Calculated properties

Formula  Symmetry  Functional  Enthalpy of formation [eV atom⁻¹]  measured
tungsten(VI) dioxydibromide  Cc  r2SCAN+rVV10  -1.6  WO2Br2 (phase not stated): formation enthalpy -170.3 kcal/mol (298 K)
Eu(TeO3)Cl  Pnma  r²SCAN  -2.0  -
Hf3Co4Ge2Si2  Immm  r²SCAN  -0.7  -
potassium strontium sulfate  R-3m  r²SCAN  -2.2  -
Sc3HfBi4  Cmmm  r2SCAN+rVV10  -0.7  -
Ag4Al5  C2/m  r²SCAN  0.0  -
WP3O9  Cc  r2SCAN+U  -2.3  -
LiCo2P3O10  P2_1/m  r2SCAN+U  -2.3  -